Relaxed structures from a DFT study of Ru(chd)(CO)3 adsorbed on Ru(10-15) precovered with 5.9 O per nm²

They can include metastable forms and reference structures, such as a clean host or a free molecule. Learned potentials proposed many of the starting structures, and made any amorphous part.

A slab (C9H8O13Ru101), relaxed in rev-vdW-DF2 with the first 50 atoms held:
131
Lattice="14.2115 0 0 -6.4626 11.9131 0 0 0 27.5" pbc="T T F"
Ru 7.378 0.919 6
Ru 6.086 3.301 6
Ru 4.793 5.684 6
Ru 3.501 8.067 6
Ru 2.208 10.449 6
Ru 0.273 0.148 6.134
Ru -1.02 2.53 6.134
Ru -2.312 4.913 6.134
Ru -3.605 7.296 6.134
Ru -4.897 9.678 6.134
Ru 4.793 1.058 6.803
Ru 3.501 3.441 6.803
Ru 2.208 5.824 6.803
Ru 0.916 8.206 6.803
Ru -0.377 10.589 6.803
Ru 11.899 0.287 6.937
Ru 10.607 2.67 6.937
Ru 9.314 5.053 6.937
Ru 8.022 7.435 6.937
Ru 6.729 9.818 6.937
Ru 2.208 1.198 7.607
Ru 0.916 3.581 7.607
Ru -0.377 5.963 7.607
Ru -1.669 8.346 7.607
Ru -2.962 10.729 7.607
Ru 9.314 0.427 7.741
Ru 8.022 2.81 7.741
Ru 6.729 5.192 7.741
Ru 5.437 7.575 7.741
Ru 4.144 9.957 7.741
Ru -0.377 1.338 8.41
Ru -1.669 3.72 8.41
Ru -2.962 6.103 8.41
Ru -4.254 8.485 8.41
Ru -5.547 10.868 8.41
Ru 6.729 0.567 8.544
Ru 5.437 2.949 8.544
Ru 4.144 5.332 8.544
Ru 2.852 7.714 8.544
Ru 1.559 10.097 8.544
Ru 11.25 1.477 9.214
Ru 9.957 3.86 9.214
Ru 8.665 6.242 9.214
Ru 7.372 8.625 9.214
Ru 6.08 11.008 9.214
Ru 4.144 0.706 9.348
Ru 2.852 3.089 9.348
Ru 1.559 5.471 9.348
Ru 0.267 7.854 9.348
Ru -1.026 10.237 9.348
Ru 8.645 1.602 10.008
Ru 7.382 4.026 10.036
Ru 6.058 6.376 9.984
Ru 4.798 8.757 10.024
Ru 3.488 11.166 10.036
Ru 1.57 0.85 10.113
Ru 0.268 3.239 10.124
Ru -1.008 5.599 10.134
Ru -2.303 7.996 10.133
Ru -3.595 10.381 10.127
Ru 6.079 1.752 10.806
Ru 4.782 4.147 10.822
Ru 3.502 6.521 10.823
Ru 2.205 8.897 10.794
Ru 0.897 11.279 10.782
Ru 11.892 3.345 10.891
Ru 10.573 5.754 10.932
Ru 9.32 8.132 10.934
Ru 7.997 10.5 10.935
Ru 13.172 0.982 10.971
Ru 3.473 1.872 11.621
Ru 2.177 4.267 11.614
Ru 0.871 6.638 11.625
Ru -0.398 9.037 11.601
Ru -1.697 11.412 11.604
Ru 9.248 3.533 11.727
Ru 5.454 10.654 11.681
Ru 10.591 1.125 11.813
Ru 8.046 5.884 11.776
Ru 6.733 8.323 11.782
Ru 0.914 2.044 12.304
Ru -4.215 11.612 12.341
Ru -0.315 4.389 12.372
Ru -1.613 6.809 12.361
Ru -2.877 9.219 12.358
Ru 6.66 3.607 12.478
Ru 5.347 5.984 12.538
Ru 4.082 8.407 12.5
Ru 7.957 1.216 12.578
Ru 2.854 10.8 12.564
Ru 8.752 9.345 13.15
Ru 11.297 4.589 13.152
O 6.978 6.879 13.187
Ru 10.06 6.94 13.163
Ru 7.454 11.728 13.179
Ru 5.435 1.402 13.345
Ru 12.582 2.027 13.257
Ru 1.522 8.544 13.327
Ru 0.23 10.911 13.338
Ru 4.167 3.807 13.357
Ru 2.866 6.192 13.354
C 9.566 2.101 13.464
O 9.598 3.377 13.822
O -1.239 3.799 14.036
O -3.812 8.694 14.04
O -5.077 11.113 14.04
O -2.482 6.311 14.081
C 4.021 10.446 14.118
C 12.273 0.538 14.58
O 4.519 9.436 14.574
O 5.774 0.059 14.661
Ru 10.238 0.529 14.653
O 4.713 2.554 14.704
O 3.433 4.95 14.707
O 2.042 7.283 14.686
O 0.613 9.582 14.669
O 6.612 11.734 15.193
H 7.969 2.679 15.816
H 10.449 3.114 16.125
H 2.088 10.593 16.095
H 7.011 0.591 16.241
C 9.985 2.142 16.314
C 2.493 11.589 16.3
C 8.509 2.14 16.61
C 10.837 1.106 16.743
C 3.855 11.691 16.707
C 7.965 0.714 16.768
H 4.496 10.827 16.89
H 11.892 1.284 16.955
H 8.35 2.73 17.532
H 7.761 0.488 17.832

A slab (C9H8O13Ru101), relaxed in rev-vdW-DF2 with the first 50 atoms held:
131
Lattice="14.2115 0 0 -6.4626 11.9131 0 0 0 27.5" pbc="T T F"
Ru 7.378 0.919 6
Ru 6.086 3.301 6
Ru 4.793 5.684 6
Ru 3.501 8.067 6
Ru 2.208 10.449 6
Ru 0.273 0.148 6.134
Ru -1.02 2.53 6.134
Ru -2.312 4.913 6.134
Ru -3.605 7.296 6.134
Ru -4.897 9.678 6.134
Ru 4.793 1.058 6.803
Ru 3.501 3.441 6.803
Ru 2.208 5.824 6.803
Ru 0.916 8.206 6.803
Ru -0.377 10.589 6.803
Ru 11.899 0.287 6.937
Ru 10.607 2.67 6.937
Ru 9.314 5.053 6.937
Ru 8.022 7.435 6.937
Ru 6.729 9.818 6.937
Ru 2.208 1.198 7.607
Ru 0.916 3.581 7.607
Ru -0.377 5.963 7.607
Ru -1.669 8.346 7.607
Ru -2.962 10.729 7.607
Ru 9.314 0.427 7.741
Ru 8.022 2.81 7.741
Ru 6.729 5.192 7.741
Ru 5.437 7.575 7.741
Ru 4.144 9.957 7.741
Ru -0.377 1.338 8.41
Ru -1.669 3.72 8.41
Ru -2.962 6.103 8.41
Ru -4.254 8.485 8.41
Ru -5.547 10.868 8.41
Ru 6.729 0.567 8.544
Ru 5.437 2.949 8.544
Ru 4.144 5.332 8.544
Ru 2.852 7.714 8.544
Ru 1.559 10.097 8.544
Ru 11.25 1.477 9.214
Ru 9.957 3.86 9.214
Ru 8.665 6.242 9.214
Ru 7.372 8.625 9.214
Ru 6.08 11.008 9.214
Ru 4.144 0.706 9.348
Ru 2.852 3.089 9.348
Ru 1.559 5.471 9.348
Ru 0.267 7.854 9.348
Ru -1.026 10.237 9.348
Ru 8.646 1.607 10.001
Ru 7.367 4.008 10.007
Ru 6.081 6.39 10.015
Ru 4.787 8.764 10.01
Ru 3.484 11.161 10.031
Ru 1.566 0.837 10.119
Ru 0.271 3.241 10.123
Ru -1.024 5.594 10.147
Ru -2.312 7.993 10.14
Ru -3.607 10.375 10.144
Ru 6.072 1.754 10.804
Ru 4.794 4.154 10.801
Ru 3.492 6.519 10.805
Ru 2.189 8.904 10.799
Ru 0.899 11.264 10.771
Ru 11.892 3.336 10.894
Ru 10.575 5.755 10.943
Ru 13.173 0.988 10.972
Ru 9.3 8.117 10.969
Ru 8.004 10.516 10.953
Ru 3.461 1.864 11.623
Ru 2.165 4.261 11.63
Ru 0.835 6.636 11.595
Ru -0.398 9.037 11.639
Ru -1.71 11.387 11.577
Ru 9.249 3.513 11.701
Ru 7.92 5.832 11.746
Ru 5.444 10.666 11.664
Ru 10.589 1.121 11.799
Ru 6.626 8.242 11.75
Ru 0.914 2.052 12.309
Ru -2.873 9.224 12.343
Ru -0.313 4.382 12.384
Ru -1.624 6.812 12.355
Ru -4.19 11.605 12.352
Ru 6.659 3.547 12.533
Ru 4.093 8.423 12.472
Ru 7.997 1.22 12.553
Ru 5.316 6.049 12.55
Ru 2.813 10.783 12.596
Ru 11.345 4.556 13.162
Ru 7.498 11.764 13.193
Ru 5.367 1.477 13.296
Ru 12.575 2.023 13.268
Ru 2.87 6.079 13.296
Ru 9.947 6.864 13.313
Ru 1.503 8.576 13.282
Ru 8.656 9.307 13.311
Ru 0.258 10.907 13.283
C 9.577 2.13 13.446
Ru 4.258 3.853 13.358
O 8.357 5.983 13.642
O 7.015 8.553 13.641
O 9.625 3.4 13.803
O -3.815 8.679 14.002
O -1.208 3.795 14.067
O -2.515 6.343 14.068
C 3.97 10.415 14.14
O -5.018 11.078 14.056
O 5.855 3.103 14.374
O 4.497 5.596 14.369
O 1.89 7.263 14.51
O -0.711 11.898 14.506
C 12.267 0.521 14.572
Ru 10.226 0.55 14.629
O 4.468 9.427 14.632
O 6.599 11.693 15.167
H 8.131 2.945 15.791
H 1.852 10.777 15.991
H 6.973 0.944 16.052
H 10.634 3.076 16.1
C 2.339 11.735 16.202
C 10.07 2.155 16.272
C 7.897 0.949 16.643
C 8.599 2.312 16.559
C 10.801 1.039 16.737
C 3.684 11.689 16.68
H 4.219 10.763 16.893
H 11.859 1.105 16.995
H 8.498 2.868 17.509
H 7.596 0.723 17.684

A slab (C9H8O13Ru101), relaxed in rev-vdW-DF2 with the first 50 atoms held:
131
Lattice="14.2115 0 0 -6.4626 11.9131 0 0 0 27.5" pbc="T T F"
Ru 7.378 0.919 6
Ru 6.086 3.301 6
Ru 4.793 5.684 6
Ru 3.501 8.067 6
Ru 2.208 10.449 6
Ru 0.273 0.148 6.134
Ru -1.02 2.53 6.134
Ru -2.312 4.913 6.134
Ru -3.605 7.296 6.134
Ru -4.897 9.678 6.134
Ru 4.793 1.058 6.803
Ru 3.501 3.441 6.803
Ru 2.208 5.824 6.803
Ru 0.916 8.206 6.803
Ru -0.377 10.589 6.803
Ru 11.899 0.287 6.937
Ru 10.607 2.67 6.937
Ru 9.314 5.053 6.937
Ru 8.022 7.435 6.937
Ru 6.729 9.818 6.937
Ru 2.208 1.198 7.607
Ru 0.916 3.581 7.607
Ru -0.377 5.963 7.607
Ru -1.669 8.346 7.607
Ru -2.962 10.729 7.607
Ru 9.314 0.427 7.741
Ru 8.022 2.81 7.741
Ru 6.729 5.192 7.741
Ru 5.437 7.575 7.741
Ru 4.144 9.957 7.741
Ru -0.377 1.338 8.41
Ru -1.669 3.72 8.41
Ru -2.962 6.103 8.41
Ru -4.254 8.485 8.41
Ru -5.547 10.868 8.41
Ru 6.729 0.567 8.544
Ru 5.437 2.949 8.544
Ru 4.144 5.332 8.544
Ru 2.852 7.714 8.544
Ru 1.559 10.097 8.544
Ru 11.25 1.477 9.214
Ru 9.957 3.86 9.214
Ru 8.665 6.242 9.214
Ru 7.372 8.625 9.214
Ru 6.08 11.008 9.214
Ru 4.144 0.706 9.348
Ru 2.852 3.089 9.348
Ru 1.559 5.471 9.348
Ru 0.267 7.854 9.348
Ru -1.026 10.237 9.348
Ru 8.639 1.6 10.01
Ru 7.375 4.008 10.015
Ru 6.082 6.393 10.008
Ru 4.778 8.759 10.008
Ru 3.488 11.161 10.036
Ru 1.57 0.846 10.119
Ru 0.271 3.238 10.125
Ru -1.017 5.603 10.142
Ru -2.303 7.993 10.137
Ru -3.599 10.38 10.134
Ru 6.073 1.744 10.808
Ru 4.78 4.148 10.797
Ru 3.491 6.53 10.804
Ru 2.212 8.897 10.8
Ru 0.901 11.279 10.787
Ru 11.888 3.348 10.891
Ru 10.579 5.749 10.929
Ru 9.289 8.106 10.934
Ru 8.006 10.514 10.927
Ru 13.174 0.984 10.972
Ru 3.475 1.872 11.624
Ru 2.177 4.275 11.624
Ru 0.877 6.632 11.631
Ru -0.405 9.038 11.609
Ru -1.705 11.414 11.616
Ru 9.265 3.514 11.721
Ru 6.713 8.304 11.734
Ru 5.455 10.65 11.677
Ru 10.588 1.123 11.806
Ru 7.968 5.884 11.859
Ru 0.907 2.044 12.31
Ru -4.214 11.607 12.348
Ru -0.32 4.386 12.379
Ru -1.605 6.817 12.369
Ru -2.902 9.21 12.362
Ru 6.653 3.702 12.49
Ru 5.46 6 12.503
Ru 4.12 8.372 12.499
Ru 7.95 1.22 12.571
Ru 2.863 10.8 12.571
Ru 8.696 9.286 13.133
Ru 11.296 4.577 13.152
Ru 10.018 6.937 13.159
Ru 7.425 11.725 13.178
Ru 12.58 2.038 13.252
Ru 4.11 3.776 13.34
Ru 1.531 8.545 13.324
Ru 0.236 10.912 13.338
Ru 5.426 1.42 13.354
Ru 2.872 6.178 13.353
C 9.568 2.104 13.461
O 7.062 5.366 13.613
O 9.603 3.377 13.817
O -1.24 3.809 14.048
O -3.85 8.688 14.037
O -5.117 11.054 14.007
O -2.514 6.314 14.057
C 4.03 10.442 14.124
C 12.273 0.555 14.585
O 4.534 9.444 14.593
O 5.761 0.053 14.651
Ru 10.239 0.536 14.653
O 4.552 2.472 14.688
O 3.283 4.865 14.682
O 2.033 7.274 14.674
O 0.64 9.596 14.673
O 6.62 11.77 15.209
H 7.961 2.686 15.792
H 10.434 3.131 16.115
H 2.094 10.601 16.099
H 7.008 0.592 16.228
C 9.975 2.158 16.306
C 2.494 11.599 16.301
C 8.497 2.151 16.592
C 10.83 1.127 16.743
C 3.854 11.71 16.711
C 7.96 0.723 16.757
H 4.498 10.85 16.901
H 11.884 1.312 16.956
H 8.33 2.748 17.508
H 7.753 0.504 17.822

A slab (C9H8O13Ru101), relaxed in rev-vdW-DF2 with the first 50 atoms held:
131
Lattice="14.2115 0 0 -6.4626 11.9131 0 0 0 27.5" pbc="T T F"
Ru 7.378 0.919 6
Ru 6.086 3.301 6
Ru 4.793 5.684 6
Ru 3.501 8.067 6
Ru 2.208 10.449 6
Ru 0.273 0.148 6.134
Ru -1.02 2.53 6.134
Ru -2.312 4.913 6.134
Ru -3.605 7.296 6.134
Ru -4.897 9.678 6.134
Ru 4.793 1.058 6.803
Ru 3.501 3.441 6.803
Ru 2.208 5.824 6.803
Ru 0.916 8.206 6.803
Ru -0.377 10.589 6.803
Ru 11.899 0.287 6.937
Ru 10.607 2.67 6.937
Ru 9.314 5.053 6.937
Ru 8.022 7.435 6.937
Ru 6.729 9.818 6.937
Ru 2.208 1.198 7.607
Ru 0.916 3.581 7.607
Ru -0.377 5.963 7.607
Ru -1.669 8.346 7.607
Ru -2.962 10.729 7.607
Ru 9.314 0.427 7.741
Ru 8.022 2.81 7.741
Ru 6.729 5.192 7.741
Ru 5.437 7.575 7.741
Ru 4.144 9.957 7.741
Ru -0.377 1.338 8.41
Ru -1.669 3.72 8.41
Ru -2.962 6.103 8.41
Ru -4.254 8.485 8.41
Ru -5.547 10.868 8.41
Ru 6.729 0.567 8.544
Ru 5.437 2.949 8.544
Ru 4.144 5.332 8.544
Ru 2.852 7.714 8.544
Ru 1.559 10.097 8.544
Ru 11.25 1.477 9.214
Ru 9.957 3.86 9.214
Ru 8.665 6.242 9.214
Ru 7.372 8.625 9.214
Ru 6.08 11.008 9.214
Ru 4.144 0.706 9.348
Ru 2.852 3.089 9.348
Ru 1.559 5.471 9.348
Ru 0.267 7.854 9.348
Ru -1.026 10.237 9.348
Ru 8.646 1.604 10.004
Ru 7.368 4.014 10.011
Ru 6.083 6.391 10.005
Ru 4.787 8.761 9.998
Ru 3.485 11.16 10.031
Ru 1.569 0.845 10.115
Ru 0.271 3.239 10.124
Ru -1.029 5.596 10.148
Ru -2.309 7.989 10.139
Ru -3.611 10.376 10.141
Ru 6.076 1.755 10.803
Ru 4.798 4.157 10.799
Ru 3.509 6.528 10.809
Ru 2.199 8.893 10.809
Ru 0.888 11.271 10.794
Ru 11.891 3.341 10.889
Ru 10.578 5.76 10.939
Ru 9.3 8.101 10.948
Ru 8 10.514 10.928
Ru 13.179 0.986 10.973
Ru 3.465 1.872 11.631
Ru 2.171 4.267 11.633
Ru 0.839 6.643 11.606
Ru -0.401 9.038 11.607
Ru -1.716 11.382 11.591
Ru 9.249 3.509 11.706
Ru 6.701 8.283 11.741
Ru 5.449 10.652 11.679
Ru 10.59 1.119 11.798
Ru 7.903 5.846 11.769
Ru 0.915 2.05 12.31
Ru -0.314 4.381 12.386
Ru -1.62 6.826 12.362
Ru -2.884 9.211 12.353
Ru -4.216 11.611 12.355
Ru 6.662 3.553 12.537
Ru 4.136 8.435 12.476
Ru 7.992 1.212 12.557
Ru 5.34 6.082 12.562
Ru 2.848 10.794 12.572
Ru 8.694 9.319 13.13
Ru 11.338 4.542 13.153
Ru 7.438 11.722 13.177
Ru 5.392 1.461 13.298
Ru 12.581 2.044 13.255
Ru 4.263 3.87 13.343
Ru 2.887 6.136 13.299
Ru 9.883 6.877 13.307
Ru 1.518 8.532 13.329
Ru 0.211 10.925 13.339
C 9.583 2.126 13.453
O 8.318 5.96 13.669
O 9.62 3.4 13.805
O -2.568 6.338 14.031
O -3.84 8.649 14.002
O -5.097 11.068 14.029
O -1.209 3.814 14.073
C 4.014 10.448 14.125
O 5.847 3.117 14.371
O 4.52 5.596 14.367
O 5.71 0.124 14.595
Ru 10.245 0.562 14.636
C 12.286 0.557 14.583
O 2.027 7.193 14.608
O 4.521 9.455 14.602
O 0.544 9.555 14.639
O 6.62 11.75 15.199
H 8.12 2.922 15.81
H 1.917 10.758 16.025
H 7.006 0.893 16.093
H 10.625 3.105 16.1
C 2.391 11.72 16.24
C 10.078 2.175 16.28
C 8.607 2.301 16.576
C 7.934 0.924 16.674
C 10.834 1.073 16.74
C 3.742 11.71 16.695
H 4.301 10.796 16.9
H 11.893 1.163 16.984
H 8.504 2.861 17.524
H 7.647 0.7 17.719

A slab (C9H8O13Ru101), relaxed in rev-vdW-DF2 with the first 50 atoms held:
131
Lattice="14.2115 0 0 -6.4626 11.9131 0 0 0 27.5" pbc="T T F"
Ru 7.378 0.919 6
Ru 6.086 3.301 6
Ru 4.793 5.684 6
Ru 3.501 8.067 6
Ru 2.208 10.449 6
Ru 0.273 0.148 6.134
Ru -1.02 2.53 6.134
Ru -2.312 4.913 6.134
Ru -3.605 7.296 6.134
Ru -4.897 9.678 6.134
Ru 4.793 1.058 6.803
Ru 3.501 3.441 6.803
Ru 2.208 5.824 6.803
Ru 0.916 8.206 6.803
Ru -0.377 10.589 6.803
Ru 11.899 0.287 6.937
Ru 10.607 2.67 6.937
Ru 9.314 5.053 6.937
Ru 8.022 7.435 6.937
Ru 6.729 9.818 6.937
Ru 2.208 1.198 7.607
Ru 0.916 3.581 7.607
Ru -0.377 5.963 7.607
Ru -1.669 8.346 7.607
Ru -2.962 10.729 7.607
Ru 9.314 0.427 7.741
Ru 8.022 2.81 7.741
Ru 6.729 5.192 7.741
Ru 5.437 7.575 7.741
Ru 4.144 9.957 7.741
Ru -0.377 1.338 8.41
Ru -1.669 3.72 8.41
Ru -2.962 6.103 8.41
Ru -4.254 8.485 8.41
Ru -5.547 10.868 8.41
Ru 6.729 0.567 8.544
Ru 5.437 2.949 8.544
Ru 4.144 5.332 8.544
Ru 2.852 7.714 8.544
Ru 1.559 10.097 8.544
Ru 11.25 1.477 9.214
Ru 9.957 3.86 9.214
Ru 8.665 6.242 9.214
Ru 7.372 8.625 9.214
Ru 6.08 11.008 9.214
Ru 4.144 0.706 9.348
Ru 2.852 3.089 9.348
Ru 1.559 5.471 9.348
Ru 0.267 7.854 9.348
Ru -1.026 10.237 9.348
Ru 8.674 1.628 10.02
Ru 7.354 3.992 9.977
Ru 6.096 6.388 10.006
Ru 4.793 8.766 9.994
Ru 3.505 11.147 9.999
Ru 1.564 0.851 10.141
Ru 0.287 3.234 10.139
Ru -1.01 5.619 10.136
Ru -2.303 7.994 10.132
Ru -3.594 10.391 10.127
Ru 6.079 1.739 10.794
Ru 4.783 4.134 10.798
Ru 3.505 6.538 10.789
Ru 2.207 8.904 10.793
Ru 0.9 11.291 10.796
Ru 13.165 0.982 10.929
Ru 11.871 3.371 10.93
Ru 10.606 5.756 10.931
Ru 9.269 8.115 10.942
Ru 8.001 10.486 10.936
Ru 3.45 1.857 11.597
Ru 2.175 4.264 11.647
Ru 0.887 6.646 11.64
Ru -0.438 9.038 11.595
Ru 10.577 1.109 11.748
Ru 6.705 8.266 11.707
Ru -1.699 11.416 11.681
Ru 9.346 3.48 11.783
Ru 8.01 5.927 11.773
Ru 5.4 10.631 11.757
Ru 0.97 2.06 12.365
Ru -0.333 4.441 12.361
Ru -1.613 6.85 12.369
Ru -2.934 9.204 12.353
Ru 2.856 10.84 12.436
Ru -4.234 11.581 12.365
Ru 7.965 1.192 12.49
Ru 6.698 3.603 12.489
Ru 5.399 5.975 12.514
Ru 4.077 8.475 12.541
Ru 12.524 2.19 13.139
Ru 7.344 11.702 13.133
O 8.296 4.488 13.198
Ru 11.31 4.573 13.154
Ru 10.005 6.981 13.162
Ru 8.665 9.316 13.194
Ru 5.486 1.404 13.289
Ru 4.136 3.894 13.299
Ru 1.63 8.484 13.291
Ru 0.274 10.983 13.29
Ru 3.009 6.266 13.35
O -0.031 1.527 14.015
O -5.198 11.103 14.043
O -1.262 3.91 14.062
O -2.551 6.319 14.055
O -3.813 8.735 14.061
O 4.618 5.538 14.358
O 3.274 8.01 14.355
O 4.606 2.444 14.53
O 0.683 9.678 14.518
H 6.75 8.649 14.556
H 7.811 6.337 14.687
C 7.609 8.476 15.233
C 8.156 7.138 15.35
H -4.319 9.985 16.307
C 7.866 9.307 16.394
H 7.314 10.252 16.436
C 8.933 6.886 16.513
H -3.393 7.873 16.513
H 9.213 5.843 16.693
Ru 6.763 7.487 17.037
C -4.943 9.35 16.961
C 5.982 5.705 17.092
C 9.868 7.935 17.072
O 5.566 4.638 17.189
C 5.053 8.34 17.194
O 4.054 8.894 17.321
H -4.966 9.84 17.945
H -4.104 7.689 18.117
C 7.214 7.636 18.871
O 7.551 7.753 19.968

A slab (C9H8O13Ru101), relaxed in rev-vdW-DF2 with the first 50 atoms held:
131
Lattice="14.2115 0 0 -6.4626 11.9131 0 0 0 27.5" pbc="T T F"
Ru 7.378 0.919 6
Ru 6.086 3.302 6
Ru 4.793 5.684 6
Ru 3.501 8.067 6
Ru 2.208 10.449 6
Ru 0.273 0.148 6.134
Ru -1.02 2.53 6.134
Ru -2.312 4.913 6.134
Ru -3.605 7.296 6.134
Ru -4.897 9.678 6.134
Ru 4.793 1.058 6.804
Ru 3.501 3.441 6.804
Ru 2.208 5.824 6.804
Ru 0.916 8.206 6.804
Ru -0.377 10.589 6.804
Ru 11.899 0.288 6.937
Ru 10.607 2.67 6.937
Ru 9.314 5.053 6.937
Ru 8.022 7.435 6.937
Ru 6.729 9.818 6.937
Ru 2.208 1.198 7.607
Ru 0.916 3.581 7.607
Ru -0.377 5.963 7.607
Ru -1.669 8.346 7.607
Ru -2.962 10.728 7.607
Ru 9.314 0.427 7.741
Ru 8.022 2.81 7.741
Ru 6.729 5.192 7.741
Ru 5.437 7.575 7.741
Ru 4.144 9.958 7.741
Ru -0.377 1.338 8.41
Ru -1.669 3.72 8.41
Ru -2.962 6.103 8.41
Ru -4.254 8.485 8.41
Ru -5.547 10.868 8.41
Ru 6.729 0.567 8.544
Ru 5.437 2.949 8.544
Ru 4.144 5.332 8.544
Ru 2.852 7.714 8.544
Ru 1.559 10.097 8.544
Ru 11.25 1.477 9.214
Ru 9.957 3.86 9.214
Ru 8.665 6.242 9.214
Ru 7.372 8.625 9.214
Ru 6.08 11.008 9.214
Ru 4.144 0.706 9.348
Ru 2.852 3.089 9.348
Ru 1.559 5.471 9.348
Ru 0.267 7.854 9.348
Ru -1.026 10.237 9.348
Ru 8.674 1.628 10.02
Ru 7.354 3.992 9.977
Ru 6.095 6.388 10.006
Ru 4.793 8.766 9.994
Ru 3.505 11.147 9.999
Ru 1.564 0.851 10.141
Ru 0.287 3.233 10.139
Ru -1.01 5.619 10.136
Ru -2.303 7.994 10.131
Ru -3.594 10.391 10.127
Ru 6.079 1.739 10.794
Ru 4.782 4.134 10.798
Ru 3.506 6.538 10.789
Ru 2.207 8.904 10.792
Ru 0.9 11.291 10.796
Ru 13.165 0.982 10.93
Ru 11.871 3.371 10.93
Ru 10.606 5.757 10.932
Ru 9.269 8.114 10.942
Ru 8.001 10.486 10.936
Ru 3.45 1.857 11.596
Ru 2.175 4.264 11.647
Ru 0.887 6.646 11.64
Ru -0.437 9.038 11.595
Ru 10.576 1.109 11.748
Ru 6.706 8.266 11.707
Ru -1.699 11.416 11.68
Ru 9.347 3.48 11.783
Ru 8.01 5.926 11.772
Ru 5.399 10.63 11.757
Ru 0.971 2.06 12.365
Ru -0.333 4.441 12.361
Ru -1.614 6.849 12.369
Ru -2.931 9.206 12.351
Ru 2.856 10.84 12.436
Ru -4.235 11.58 12.366
Ru 7.965 1.192 12.49
Ru 6.697 3.602 12.489
Ru 5.399 5.975 12.515
Ru 4.077 8.475 12.541
Ru 12.523 2.19 13.139
Ru 7.344 11.701 13.134
O 8.295 4.486 13.196
Ru 11.31 4.573 13.154
Ru 10.006 6.983 13.166
Ru 8.668 9.317 13.193
Ru 5.486 1.404 13.289
Ru 4.136 3.894 13.299
Ru 1.63 8.484 13.291
Ru 0.274 10.983 13.29
Ru 3.009 6.266 13.35
O -0.031 1.527 14.015
O -5.2 11.102 14.046
O -1.262 3.909 14.062
O -2.549 6.319 14.056
O -3.807 8.741 14.057
O 4.617 5.537 14.359
O 3.274 8.011 14.354
O 4.604 2.443 14.529
O 0.683 9.678 14.518
H 6.786 8.571 14.561
H 7.913 6.289 14.663
C 7.652 8.416 15.233
C 8.245 7.096 15.327
H -4.321 9.984 16.32
C 7.888 9.238 16.403
C 9.034 6.852 16.486
H -3.325 7.899 16.487
H 7.305 10.163 16.462
H 9.349 5.817 16.649
C 6.134 5.56 17.041
Ru 6.851 7.367 17.026
C -4.92 9.319 16.966
O 5.759 4.475 17.101
C -4.274 7.923 17.053
C 5.11 8.152 17.209
O 4.089 8.659 17.358
H -4.956 9.793 17.957
H -4.02 7.671 18.093
C 7.31 7.492 18.86
O 7.653 7.591 19.956
